Calculated properties

Li4 Sc3 Se8 U1 in R-3m by r2SCAN -> bulk resistivity times mean free path along the axis where the product is largest 562 ×10⁻¹⁶ Ω m², spin polarization of the current 98 %
N2 Pd1 Pu2 in I4/mmm by r2SCAN -> Pu-projected spin moment magnitude from a calculation with spin-orbit coupling 3.94 μ_B
Ba1 Pd8 Sr3 in R3m by r2SCAN -> bulk resistivity times mean free path along the axis where the product is largest 38.7 ×10⁻¹⁶ Ω m²
As2 Ba1 Pd2 Y1 in P-3m1 by r2SCAN -> plasma energy 3.59 eV, root-mean-square Fermi velocity 7.05 ×10⁵ m/s, figure of merit ρ0λ 27.4 ×10⁻¹⁶ Ω m², lowest plasma frequency ωp 0.48 eV, maximum Drude plasma frequency 4.39 eV, product of resistivity and electron mean free path along the most favourable axis 18.3 ×10⁻¹⁶ Ω m²
ZrTa3B4 in Pmm2 by r2SCAN -> first-neighbor distance r(B–B) 1.86 Å, minimum Ta–B interatomic distance 2.39 Å, minimum Zr–B interatomic distance 2.48 Å
calcium metagermanate garnet by r2SCAN -> mean atoms-in-molecules (AIM) charge on Ca 1.61 e, mean atoms-in-molecules (AIM) charge on Ge 2.46 e, mean atoms-in-molecules (AIM) charge on O -1.36 e
Dy3 Li4 Te8 Tm1 in R-3m by r2SCAN+rVV10 -> effective mass of electrons 0.42 m₀
As1 Hf1 Rh1 in Pnma by r2SCAN -> Re(ε) at 633 nm 9.9, ε″(633 nm) 25
S5 Sb1 Sn1 Sr2 in Cmc2_1 by HSE06 -> theoretical band gap with SOC 0.00 eV
Mn2Pd3Pt3 in Pmmm by r2SCAN -> incompressibility 191 GPa
N3 Na2 Np1 in C2/m by r2SCAN -> principal EFG component Vzz at the Np site 50.2 ×10²¹ V/m², quadrupole asymmetry parameter for neptunium 0.61
C16H28CuN4O14 in P-1 by r2SCAN+rVV10 -> μ_0M_s 0.022 T
Cu1 Ga2 Y1 in Cmcm by r2SCAN -> abs. cross section per particle volume (small sphere in water, 400–700 nm) 20 μm²/μm³, abs. cross section per particle volume (small sphere in water, 700–1350 nm) 7.3 μm²/μm³
O3 Pb1 S2 in Pbca by r2SCAN+rVV10 -> avg. Bader vol. (Pb) 21.7 Å³, avg. Bader vol. (S) 15.9 Å³, avg. Bader vol. (O) 15.0 Å³
Mg2Rh in Cmcm by r2SCAN -> bulk resistivity times mean free path along the axis where the product is largest 23.8 ×10⁻¹⁶ Ω m²
Sc3HfAg2 in P4/mmm by r2SCAN -> Hf-projected spin moment magnitude from a calculation with spin-orbit coupling 0.15 μ_B